[AM05] Cu2CaS2 (I4/mmm): volume = 16.1 Å3/atom